DFT results

formula & space group & case & method & remark & result \\
\hline
SrAu3 & R-3m & (11-20) surface, 11.7 Å film & HISS & - & density of states N(E) averaged over approximately EF ± 0.2 eV 0.290 states/eV per atom \\
Zn2SiO4-V & #74 & arsenic replacing oxygen (As_O) (site 1 of 4), site fraction 1/16 & HSE06 & - & unit-cell parameter a 5.679 Å; unit-cell parameter b 11.95 Å; unit cell dimension c 8.853 Å; average distance from the dopant site to its 2 nearest neighbors 2.229 Å; relative change in mean atomic volume 7.972 % \\
tetragonal Zr4AlAs & #124 & (101) face, thickness t = 4.2 Å & r2SCAN+SOC & doubtful: it includes the strain energy of another functional's geometry & γ_surf 1.74 J/m² \\
monoclinic PbSnS2 & #12 & (010) face, thickness t = 8.2 Å & r2SCAN & doubtful: the cells may differ in a second way, such as a distortion that only some of them made, so their differences needn't come from the stated change & electron affinity 3.31 eV \\